Calculations on CdHg2S4Sn in No. 82 with vdW-DF3-opt2 (remark: doubtful: it includes the strain energy of another functional's geometry) yield an energy of mixing from SnHg3S4 and SnCd3S4 in the I-42m structure of 1.407 meV/atom.